With PBEsol, we obtain for a neutral missing platinum atom (v_Pt) (next to 4 Cu and 8 Pt) in L13 Pt₃Cu (32-atom cell, Pt-rich) an energy of formation of 1.66 eV.